Computed values

Cl interstitial in an amorphous Ga-Zn mixed oxide (Ga:Zn = 2:1 by moles of metal), Fermi level at the conduction band minimum, against ½Cl2
functional: HISS
remark: a learned potential made the glass; not checked against measurements
site-to-site standard deviation of the formation energy in charge state -1: 0.52 eV

amorphous ternary oxide containing indium and gallium in a mole ratio of 1 to 1, O atom (bonded to 1 In and 2 Ga at 1.83 to 2.16 Å) (the higher in coupling of 2 such), defect-free, quenched sample 6
functional: r2SCAN with semicore states
remark: such values missed their lab check; a learned potential made the glass
C_Q(¹⁷O): 5.68 MHz

cubic BN, defect pair of S incorporated on the N sublattice and an interstitial H atom, charge +1, spin 1/2, about Cs symmetry, nucleus: B with 1 H at 1.34 Å, 2 N at 1.46 Å and 1 S at 1.72 Å, with the most spin
functional: HSE
remark: this charge is never the stable one
¹¹B nuclear quadrupole coupling eQV_zz/h: 1.09 MHz
η_EFG: 0.34
spin-up minus spin-down electron count in the atom's Voronoi cell: 0.388 electrons
N_s↑ − N_s↓ in the atom's PAW sphere: 0.025 electrons
p-orbital spin population in the atom's PAW sphere: 0.334 electrons

amorphous In-Zn oxide (In:Zn = 1:1), O atom (bonded to 2 In and 2 Zn at 1.94 to 2.31 Å), defect-free, quenched sample 6
functional: LAK on r2SCAN geometries
remark: such values missed their lab check; a learned potential made the glass
C_Q(¹⁷O): 3.10 MHz

amorphous 1:4:1 indium-gallium-zinc oxide, O atom (bonded to 2 Ga and 1 Zn at 1.82 to 1.96 Å), defect-free, quenched sample 7
functional: LAK on r2SCAN geometries
remark: such values missed their lab check; a learned potential made the glass
C_Q(¹⁷O): -4.53 MHz

fourth transition state in the aqueous cleavage of the Si-O bond of Si(OH)2-O in the ring Si(OH)2O(SiH2O)3 (a cluster model of SiO2) by HF with HCl, 3 further explicit waters, etchant at 1 mol/L, its parts already together, associative path; at this point: Si-O breaks
functional: ωB97M-V/SMD//B3LYP-D4
Wiberg bond index (WBI) for the Si-O bond to the departing group: 0.23
IAO-derived charge of the silicon center: 1.94 e
intrinsic atomic orbital (IAO) charge of the departing oxygen: -0.86 e

the reaction Ru(tmm)(CO)3* → Ru(CH2C(CH)CH2)(CO)3* + H* on Al-terminated RuAl(100) precovered with 3.1 CH3CH(CH2)CH3 per nm², 1.61 nm² cell, tmm: trimethylenemethane
functional: optB88-vdW//rev-vdW-DF2
remark: the same calculation in rev-vdW-DF2 missed its lab check on clean surfaces' barriers
activation energy from the adsorbed reactant: 1.37 eV
transition-state level on the energy profile, with the gas-phase reactant as zero: 0.00 eV
transition-state energy relative to that on the clean surface, both referenced to the gas phase: 0.37 eV

gaseous MgCp(vinyl), name: (cyclopentadienyl)(vinyl)magnesium
functional: ωB97M-V//ωB97X-D3(BJ)
remark: the ion is at best metastable
Mg-centred 3s character of the orbital holding the additional electron in the structurally relaxed anion: 46 %
C-centred 2p character of the orbital holding the additional electron in the structurally relaxed anion: 7 %
C-centred 2s character of the orbital holding the additional electron in the structurally relaxed anion: 6 %
weight of the relaxed anion's excess-electron orbital outside the span of the occupied free-atom shells: 40 %
rms radius of the added electron's orbital at the anion equilibrium geometry: 3.1 angstrom

clean m-ZrO2(-111) surface with an adsorbed Mo_6 cluster, unreacted with the surface
functional: HSE06+D3(BJ)//r2SCAN+rVV10
remark: the same calculation in r2SCAN+rVV10 missed its lab check
ΔE(upright or heaped − flat-lying): -0.88 eV

amorphous ternary oxide containing indium and zinc in a mole ratio of 5 to 1, O atom (bonded to 3 In and 1 Zn; 3.10 Å from the defect) at an O vacancy holding one H (charge +1; as H on metal; the missing O was bonded to 1 In and 2 Zn; nearest metals Zn at 1.8 Å, Zn at 1.9 Å, In at 2.0 Å, In at 3.2 Å and In at 3.7 Å)
functional: r²SCAN
remark: not checked against measurements; a learned potential made the glass; without the cell's charged background, about 0.2 eV higher per unit of positive charge; with the core hole its sign may differ
initial-state ΔBE(O 1s) vs. the O mean in the defect-free film: 0.10 eV
O 1s binding energy shift without final-state effects, relative to the same atom in the absence of the defect: -0.02 eV

hexagonal La2O3, defect pair of N incorporated on the O sublattice and Si incorporated on the La sublattice, charge -2, on the O site with 6 La at 2.73 Å, atom: N with 1 Si at 1.81 Å and 5 La at 2.55 to 2.90 Å, part of the defect
functional: PBEsol ΔSCF on r2SCAN geometries
remark: such values missed their lab check
N 1s core-level shift with respect to N_O in the -1 charge state: 0.36 eV

bare Cu(111) slab, surface Cu atom (bonded to 9 Cu, and to W of the adsorbate; 0.1 Å below the adsorbate-free surface's top heavy atom; one of 2 alike) beside the adsorbed product of the step W(CO)5* → W(CO)4* + CO* (earlier: W(CO)6 dissociates at its bond to CO), coverage 1.14 per nm²
functional: r2SCAN on r2SCAN+rVV10 geometries
remark: the product may have lower forms
Cu Bader charge (ground state): -0.09 e
Bader charge on core-ionised Cu, counting the hole's positive charge: 0.41 e
CLS_max − CLS_min for Cu 2p3/2 over like atoms (initial state): 0.24 eV

MgZnO2 (Pmc21) with Mo on 12.5% of the Zn sites (2.6×10²¹ cm⁻³), ordered alloy, periodic array of neutral dopants, at the undoped r2SCAN lattice, site symmetry m, no spin-orbit coupling
functional: LAK on r2SCAN geometries
remark: not checked against measurements; the host is distorted throughout the cell; another form is close in energy, and other methods may prefer it; the conduction band edge is ill-defined
doping-induced shift of the lowest level of the split conduction band edge (minority spin): -1.560 eV
spectral weight of the lowest component of the split conduction band minimum in the minority-spin channel: 31 %
doping-induced energy shift of the second-lowest CBM sublevel, minority spin: 1.187 eV
spectral weight of the second-lowest CBM-derived level (minority spin): 41 %
shift on doping of the third-lowest level of the split conduction band edge (minority spin): 1.848 eV
percentage spectral weight of the third-lowest split CBM level, minority-spin channel: 11 %

monoclinic HfO2, defect pair of Si incorporated on the Hf sublattice and Ti incorporated on the Hf sublattice, charge -1, spin 1/2, about C1 symmetry, nucleus: O with 1 Ti at 2.01 Å and 2 Hf at 2.06 to 2.10 Å, 2.01 Å from the atom with the most spin
functional: r2SCAN on HSE06 geometries
¹⁷O quadrupole coupling constant: -1.06 MHz
spin-up minus spin-down electron count in the atom's Voronoi cell: 0.010 electrons

amorphous ternary oxide containing indium and gallium in a mole ratio of 2 to 1, Ga atom (bonded to 5 O; 3.83 Å from the defect) (the lower in coupling of 2 such) at interstitial H (charge -1; as H on metal; nearest metals Ga at 1.8 Å, In at 1.9 Å, Ga at 2.5 Å, Ga at 2.9 Å and Ga at 3.1 Å)
functional: r²SCAN
remark: such values missed their lab check; a learned potential made the glass; usually not the lowest form at this charge
gallium-71 quadrupolar coupling C_Q: 12.3 MHz
quadrupolar asymmetry: 0.80

β-Si3N4(10-10) with 4.5 NH2 and 4.5 NH per nm², after replacing 0.8 NH2 per nm² by Cl, reaction NH2(surface) + 1/2 Cl2(g) → Cl(surface) + 1/2 N2(g) + H2(g), 1.32 nm² cell
functional: rev-vdW-DF2//r2SCAN+rVV10
remark: not checked against measurements
mean energy of reaction for building up this coverage from zero: -0.36 eV

bare Al(111), C atom (in C6H14N; bonded to 3 H and C; one of 4 alike) of the adsorbed product of the step SiH3(NiPr2) → SiH3* + NiPr2*, coverage 0.91 per nm²
functional: r2SCAN on r2SCAN+rVV10 geometries
remark: the product may have lower forms
C Bader charge (ground state): -0.01 e
Bader charge on core-ionised C, counting the hole's positive charge: -1.08 e
number of electrons gained by the adsorbate on core-hole formation from Bader analysis, which overestimates the charge transfer: 0.43
CLS_max − CLS_min for C 1s over like atoms (initial state): 0.10 eV

gaseous ZnH(NEt2), name: (diethylamido)hydridozinc
functional: binary-encounter-Bethe (BEB) theory on G0W0 levels//ωB97X-D3(BJ)
remark: this method missed its lab check
maximum total electron-impact ionization cross section: 17.4 Å²

α-cristobalite SiO2(101) with 4.9 single silanols per nm², reaction O-SiMe2Cl* + O3 → O-SiMeCl(OOOMe)* (oxidant's insertion; following O-H* + SiMe2Cl2 → O-SiMe2Cl* + HCl; the grafted Si is bonded to one O of the surface), 1.63 nm² cell
functional: r2SCAN+rVV10
Bader net atomic charge on the reacting Si atom, transition state: 3.03 e
Bader net atomic charge on the reacting C atom, transition state: -0.44 e

gallium vacancy in the vicinity of the interface between a pseudomorphic Al0.25Ga0.75N layer and GaN(0001), 1.0 Å into the GaN from interface 1, the Ga face, (0001), of GaN against Al0.25Ga0.75N, at a site bonded to 4 N
functional: HSE
remark: one site in one model; this method missed its lab check
one third of the trace of the 14N hyperfine tensor A, atom with the most spin, charge state -1: 18.8 MHz

gaseous Co(EtCp)(OH)⁻, triplet, anion of: (ethylcyclopentadienyl)(hydroxo)cobalt
functional: ωB97X-D3(BJ)
Hirshfeld charge of the cobalt atom: 0.01 e
Hirshfeld charge on the EtCp ligand: -0.59 e
Hirshfeld partial charge of the OH fragment: -0.42 e
Hirshfeld spin population ρ_spin(Co): 1.86
EtCp ligand Hirshfeld spin population: 0.06
Hirshfeld spin density on the hydroxide ligand: 0.08

the reaction 22/7 Mo5Si3(s) + Mo(C6H6)2(g) → 33/7 MoSi2(s) + 12 MoC(s) + 6 H2(g)
functional: RPBE//rev-vdW-DF2
remark: this method missed its lab check, putting depositions too far uphill
electronic reaction energy ΔE_r: 0.17 eV
Δ_rG at 200 °C, p_i = 1 bar for every gas: -3.50 eV
Δ_rG at 300 °C, p_i = 1 bar for every gas: -3.94 eV
Δ_rG at 400 °C, p_i = 1 bar for every gas: -4.40 eV

the gas-phase ligand exchange W(CH3)6 + SiH3N(CH3)2 → W(N(CH3)2)(CH3)5 + SiH3CH3
functional: r2SCAN-D4//ωB97X-D3(BJ) (ωB97X-V for some structures)
remark: not checked against measurements
molar reaction enthalpy Δ_rH at T = 298 K: -77.0 kJ mol⁻¹

third transition state in the aqueous oxidation of the Si-Si bond of SiHF-Si on an edge of a ten-atom cage cut from silicon and capped with H, as on a (100) face (a cluster model of silicon) by H2O2 with F⁻, 3 further explicit waters, etchant at 1 mol/L, its parts already together, multistep oxidation; at this point: 2 Si-O bonds form, Si-Si breaks and O-O breaks
functional: B3LYP-D4/C-PCM
internuclear distance of the scissile Si–Si bond to the leaving group: 2.478 angstrom
absolute value of the imaginary frequency: 477 1/cm
forming Si–O bond distance: 2.860 angstrom
angle between the forming bond and the leaving-group bond: 100 degrees